crystal & system & theory & remark & result \\
\hline
gaseous BCl2(PH3) & name: dichloro(phosphine)boron & ωB97M-V without VV10//ωB97X-D3(BJ) & - & magnitude of the dipole moment 4.35 D \\
an isolated pair of neutral Ca and Nb atoms & lowest electronic state found, positive if the Nb end is positive & scalar-relativistic r2SCAN & - & μ(R = 2 Å) -2.87 D; μ(R = 2.2 Å) -1.00 D; μ(R = 2.4 Å) -0.09 D \\
free pair of neutral oxygen and magnesium atoms & lowest electronic state found, positive if the Mg end is positive & scalar-relativistic r2SCAN & - & μ(R = 0.07 Å) 4.14 D; μ(R = 0.1 Å) 3.59 D; μ(R = 0.125 Å) 2.06 D; μ(R = 0.15 Å) -0.68 D; μ(R = 0.2 Å) -1.13 D; μ(R = 0.25 Å) -0.82 D \\
gaseous Ru(CO)4(PEt3) & - & PBE0-D3(BJ) & - & magnitude of the dipole moment 5.70 D; energy of the highest-lying occupied molecular orbital -6.16 eV; calculated HOMO-LUMO energy gap 5.49 eV; ZPE correction to the electronic energy 616.6 kJ/mol; entropy at 298 K and standard pressure 626 J/(mol K); strongest IR band position (harmonic) 2044 cm⁻¹ \\
gaseous Ni(CO)(N2) & name: carbonyl(dinitrogen)nickel & ωB97M-V without VV10//ωB97X-D3(BJ) & - & magnitude of the dipole moment 1.68 D \\
gaseous RuH(NH2)(chd)(CO)2 & chd: 1,3-cyclohexadiene & ωB97X-D3(BJ) & - & permanent electric dipole moment (μ) 3.45 D \\
free pair of neutral niobium and iodine atoms & lowest electronic state found, positive if the I end is positive & scalar-relativistic r2SCAN & - & μ(R = 0.8 Å) 2.33 D; μ(R = 0.9 Å) 3.06 D; μ(R = 1 Å) 2.27 D; μ(R = 1.1 Å) 1.91 D; μ(R = 1.2 Å) 1.75 D; μ(R = 1.3 Å) 1.11 D \\
free pair of neutral iron and tin atoms & lowest electronic state found, positive if the Sn end is positive & scalar-relativistic r2SCAN & - & μ(R = 2.2 Å) -1.40 D \\
gaseous Cu(OMe) & name: methoxocopper & ωB97M-V without VV10//ωB97X-D3(BJ) & - & magnitude of the dipole moment 4.01 D \\
gaseous SiMe3(O2CH) & - & PBE0-D3(BJ) & - & magnitude of the dipole moment 2.10 D; energy of the highest-lying occupied molecular orbital -8.14 eV; calculated HOMO-LUMO energy gap 7.88 eV; ZPE correction to the electronic energy 355.1 kJ/mol; entropy at 298 K and standard pressure 409 J/(mol K); strongest IR band position (harmonic) 1256 cm⁻¹ \\
gaseous Y(dmamp)3 & dmamp: 1-dimethylamino-2-methyl-2-propoxo & PBE0-D3(BJ) & - & magnitude of the dipole moment 2.57 D; energy of the highest-lying occupied molecular orbital -6.29 eV; calculated HOMO-LUMO energy gap 5.97 eV; ZPE correction to the electronic energy 1573.9 kJ/mol; entropy at 298 K and standard pressure 814 J/(mol K); strongest IR band position (harmonic) 1240 cm⁻¹ \\
free pair of neutral chlorine and cesium atoms & lowest electronic state found, positive if the Cs end is positive & scalar-relativistic r2SCAN & - & μ(R = 1.2 Å) 0.72 D; μ(R = 1.3 Å) 0.82 D; μ(R = 1.4 Å) 0.98 D; μ(R = 1.5 Å) 0.54 D; μ(R = 1.6 Å) 0.09 D; μ(R = 1.8 Å) 0.70 D \\
free pair of neutral argon and potassium atoms & lowest electronic state found, positive if the K end is positive & scalar-relativistic r2SCAN & - & μ(R = 1 Å) 0.30 D; μ(R = 1.1 Å) 0.23 D; μ(R = 1.2 Å) -0.30 D; μ(R = 1.3 Å) -0.01 D; μ(R = 1.4 Å) 0.39 D; μ(R = 1.5 Å) 0.41 D \\
free pair of neutral zirconium and silver atoms & lowest electronic state found, positive if the Ag end is positive & scalar-relativistic r2SCAN & - & μ(R = 0.3 Å) 0.68 D; μ(R = 0.35 Å) -2.81 D; μ(R = 0.4 Å) -0.92 D; μ(R = 0.45 Å) -2.12 D; μ(R = 0.5 Å) -2.20 D; μ(R = 0.6 Å) -3.24 D \\
gaseous Al(iPr-guan)2Cl & from the crystal with space group P21/c, 4 formula units per primitive cell & rev-vdW-DF2 & - & net dipole moment 5.18 D; mean bond length ⟨d(Al–Cl)⟩ 2.195 Å; mean bond length ⟨d(Al–N)⟩ 1.980 Å \\
gaseous Mo(CH3O)Cl3 & - & ωB97X-D3(BJ) & - & permanent electric dipole moment (μ) 3.46 D \\
gaseous [GaCl2(SH)]2 & - & PBE0-D3(BJ) & - & magnitude of the dipole moment 0.06 D; energy of the highest-lying occupied molecular orbital -9.08 eV; calculated HOMO-LUMO energy gap 7.19 eV; ZPE correction to the electronic energy 69.6 kJ/mol; entropy at 298 K and standard pressure 495 J/(mol K); strongest IR band position (harmonic) 446 cm⁻¹ \\
free pair of neutral silicon and palladium atoms & lowest electronic state found, positive if the Pd end is positive & scalar-relativistic r2SCAN & - & μ(R = 0.5 Å) 0.50 D; μ(R = 0.6 Å) 3.64 D; μ(R = 0.7 Å) 2.08 D; μ(R = 0.8 Å) 2.21 D; μ(R = 0.9 Å) 4.38 D; μ(R = 1 Å) 3.28 D \\
gaseous MoO(SiH3O)(SiH3)I2 & - & ωB97X-D3(BJ) & - & permanent electric dipole moment (μ) 1.96 D \\
free pair of neutral yttrium and molybdenum atoms & lowest electronic state found, positive if the Mo end is positive & scalar-relativistic r2SCAN & - & μ(R = 2.2 Å) -1.91 D \\
free pair of neutral calcium and vanadium atoms & lowest electronic state found, positive if the V end is positive & scalar-relativistic r2SCAN & - & μ(R = 1.1 Å) 0.67 D; μ(R = 1.2 Å) 0.26 D; μ(R = 1.3 Å) -0.27 D; μ(R = 1.4 Å) -0.83 D; μ(R = 1.5 Å) -3.75 D; μ(R = 1.6 Å) -3.59 D \\
gaseous Fe(C2H4)(CO)3 & name: tricarbonyl(ethylene)iron & ωB97M-V without VV10//ωB97X-D3(BJ) & a ground state's spin is unsure & magnitude of the dipole moment 2.57 D \\
free pair of neutral fluorine and lanthanum atoms & lowest electronic state found, positive if the La end is positive & scalar-relativistic r2SCAN & the basis may hold a barely bound electron too tightly & μ(R = 0.35 Å) 1.27 D \\
gaseous Y(MeCp) & name: (methylcyclopentadienyl)yttrium & ωB97M-V without VV10//ωB97X-D3(BJ) & a ground state's spin is unsure & magnitude of the dipole moment 1.29 D \\
gaseous MoCl5(hmds) & hmds: bis(trimethylsilyl)amido & PBE0-D3(BJ) & - & magnitude of the dipole moment 6.93 D; energy of the highest-lying occupied molecular orbital -7.90 eV; calculated HOMO-LUMO energy gap 3.12 eV; ZPE correction to the electronic energy 624.4 kJ/mol; entropy at 298 K and standard pressure 700 J/(mol K); strongest IR band position (harmonic) 846 cm⁻¹ \\
free pair of neutral rubidium and lutetium atoms & lowest electronic state found, positive if the Lu end is positive & scalar-relativistic r2SCAN & - & μ(R = 2.4 Å) -4.75 D; μ(R = 2.6 Å) -5.12 D; μ(R = 2.8 Å) -5.32 D; μ(R = 3 Å) -5.50 D; μ(R = 3.25 Å) -5.82 D \\
free pair of neutral calcium and cobalt atoms & lowest electronic state found, positive if the Co end is positive & scalar-relativistic r2SCAN & - & μ(R = 0.5 Å) -3.37 D; μ(R = 0.6 Å) 2.15 D; μ(R = 0.7 Å) -0.18 D; μ(R = 0.8 Å) -1.05 D; μ(R = 0.9 Å) -1.81 D; μ(R = 1 Å) -2.59 D \\
free pair of neutral krypton and lead atoms & lowest electronic state found, positive if the Pb end is positive & scalar-relativistic r2SCAN & - & μ(R = 0.35 Å) -2.78 D; μ(R = 0.4 Å) -3.09 D; μ(R = 0.45 Å) 1.64 D; μ(R = 0.5 Å) 1.49 D; μ(R = 0.6 Å) -1.46 D; μ(R = 0.7 Å) -4.76 D \\
gaseous ZnCl2(NMe3) & - & PBE0-D3(BJ) & - & magnitude of the dipole moment 6.36 D; energy of the highest-lying occupied molecular orbital -8.01 eV; calculated HOMO-LUMO energy gap 7.32 eV; ZPE correction to the electronic energy 330.0 kJ/mol; entropy at 298 K and standard pressure 427 J/(mol K); strongest IR band position (harmonic) 3026 cm⁻¹ \\
gaseous YCl2(OEt) & - & PBE0-D3(BJ) & - & magnitude of the dipole moment 3.38 D; energy of the highest-lying occupied molecular orbital -8.25 eV; calculated HOMO-LUMO energy gap 5.99 eV; ZPE correction to the electronic energy 188.3 kJ/mol; entropy at 298 K and standard pressure 421 J/(mol K); strongest IR band position (harmonic) 1194 cm⁻¹ \\
gaseous CaBr2 & - & PBE0-D3(BJ) & - & magnitude of the dipole moment 0.01 D; energy of the highest-lying occupied molecular orbital -7.89 eV; calculated HOMO-LUMO energy gap 5.67 eV; ZPE correction to the electronic energy 3.5 kJ/mol; entropy at 298 K and standard pressure 307 J/(mol K); strongest IR band position (harmonic) 355 cm⁻¹ \\
gaseous RhH(CO)3 & - & ωB97X-D3(BJ) & - & permanent electric dipole moment (μ) 0.82 D \\